Simulation summary

When ordered BeS0.5Se0.5 (P-4m2, #115) (at 8 GPa) is calculated with HSE12s, the V/N is 14 Å³/atom.

When TiInSi (Cmcm, #63) is calculated with DFT-LDA, the calculated bandgap is 0.0 eV.

When ordered Zn0.25Hg0.75Se0.25Te0.75 (R3m, #160) is calculated with Stillinger-Weber (force field) (remark: without LO-TO splitting), the highest optical phonon frequency at Γ is 278 cm^-1.

We ran hybrid DFT (HSE06) on BaNa2Mg (Fm-3m) (on the lattice of BaCa2Mg) and found that its electronic density of states near the Fermi level (within about 0.2 eV) is 0.797 states/eV per atom and its average band velocity magnitude at EF is 4.799 10⁵ m/s.

Experiment gives Xe (fcc, Fm-3m) at ambient pressure a band gap of 9.3 eV. When Xe (P6_3/mmc, #194) (at 3 GPa) is calculated with DFT-LDA, the calculated minimum direct band gap is 6.151 eV.

When ordered Mg0.75Zn0.25Te (I-42m, #121) is calculated with DFT (r2SCAN), the V/N is 32 Å³/atom.

We ran hybrid DFT (HSE06) on SrNi2Zn2 (Fmmm, #69) and found that its calculated bandgap is 0.0 eV.

We ran DFT (r2SCAN) on Tl3Cd2Cl7 (I4/mmm, #139) and found that its CBM effective mass is 0.50 m0.

We ran hybrid DFT (HSE06) on Sc3RhIn2 (P4/mmm) and found that its formation energy per atom is -0.8 eV/atom.

We ran DFT (r2SCAN) on ScTi2N3 (P-3m1, #164) and found that its electronic density of states near the Fermi level (within about 0.2 eV) is 0.320 states/eV per atom, its direction-averaged ωp is 5.098 eV, its bare in-plane plasma frequency ωp,ab is 5.627 eV, its intraband plasma frequency ωp (E ∥ c) is 3.828 eV, its ⟨ρλ⟩ (orientational average) is 11.51 10⁻¹⁶ Ω m² and its (ρλ)_ab is 9.509 10⁻¹⁶ Ω m².

We ran MACE-MPA-0 (machine-learned potential) on SrInGeH (P3m1, #156) and found that its modulus of rigidity (Hill average) is 24.97 GPa, its VRH-averaged elastic modulus E is 62.55 GPa, its c11 is 83.17 GPa, its c12 is 29.65 GPa, its c13 is 24.20 GPa and its c33 is 61.73 GPa.

When CsRbThSnS4 (P2/m, #10) is calculated with r²SCAN+SOC, the CBM effective mass is 0.74 m0.

When ordered SnPbSTe0.5Se0.5 (Pm, #6) (+1.2% uniaxial strain along [100]) is calculated with r²SCAN+rVV10, the lattice constant a is 4.700 Å, the b-axis lattice constant is 4.166 Å, the cell parameter along the c axis is 11.71 Å, the mass per unit volume is 6.680 g/cm3, the average distance from each atom to its closest neighbor is 2.761 Å and the smallest first-neighbour distance of lead is 2.856 Å.

We ran DFT (r2SCAN) on Nb3Ru4Cu (I4/mmm, #139) (-3.6% biaxial strain in the (001) plane, other dimensions held) and found that its average distance from each atom to its closest neighbor is 2.587 Å, its smallest first-neighbour distance of copper is 2.634 Å and its maximum first-shell bond length around copper is 3.014 Å.

We ran DFT-LDA on Ag3Al (I4/mmm, #139) and found that its calculated bandgap is 0.0 eV.

When ordered Sn0.75Ge0.25O2 (P-4m2, #115) (at 10 GPa) is calculated with DFT (PBEsol), the static dielectric constant is 12.

We ran PET-MAD-S 1.6 (machine-learned potential) on Si2CN4 (Aea2, #41) (+2.4% uniaxial strain along [100], other dimensions held) (remark: without LO-TO splitting) and found that its highest optical phonon frequency at Γ is 2241 cm^-1.

We ran PET-OMat-S (machine-learned potential) on Y2NiZnSi2 (Pmm2, #25) and found that its formation energy per atom is -0.7 eV/atom.

When MgWRh2 (P4/mmm, #123) (+1.5% biaxial strain in the (100) plane) is calculated with DFT (PBEsol), the electronic density of states near the Fermi level (within about 0.2 eV) is 0.647 states/eV per atom, the average band velocity magnitude at EF is 5.065 10⁵ m/s and the mean in-plane stress σ∥ (positive = tensile) is 4.647 GPa.

When Tl3VSe3S (R3m) is calculated with hybrid DFT (HSE06) (remark: doubtful), the directional harmonic mean hole mass ⟨1/mh*⟩⁻¹ is 0.870 m0.

When Ba4PtP (P2/m, #10) (+0.5% biaxial strain in the (010) plane) is calculated with DFT (PBEsol), the V/N is 46 Å³/atom.

We ran DFT (PBEsol) on MnCo2Ni2 (C2/m, #12) and found that its mass per unit volume is 9.178 g/cm3, its average distance from each atom to its closest neighbor is 2.428 Å, its lattice constant a is 7.702 Å, its b-axis lattice constant is 3.490 Å, its cell parameter along the c axis is 5.473 Å and its β (conventional cell) is 134.5 degrees.

We ran mBEEF on MoPt2-type VPt2 (Immm, #71) and found that its electronic density of states near the Fermi level (within about 0.2 eV) is 0.629 states/eV per atom and its average band velocity magnitude at EF is 5.025 10⁵ m/s.

We ran AM05+SOC on TiAl3-type VPd3 (-1% biaxial strain in the (001) plane) and found that its calculated bandgap is 0.0 eV.